DFT results

1. fluorinated monoclinic HfO2(001) surface with 7.6 bridging F atoms per nm², surface Hf atom (bonded to 4 O, 2 F and H; 1.1 Å below the adsorbate-free surface's top heavy atom) beside intact adsorbed GeH4, θ = 0.95 nm⁻²: HSE06 ΔSCF on r2SCAN+rVV10 geometries (remark: its lab check passed, but had no case like this; one of several forms of this termination; the surface is metastable, as it has a lower form; its calibration, in a metal, may not carry over; less sure for a transition metal in a compound) BE(Hf 4f7/2) relative to E_vac of the surface prior to adsorption (single-line experimental calibration) 22.71 eV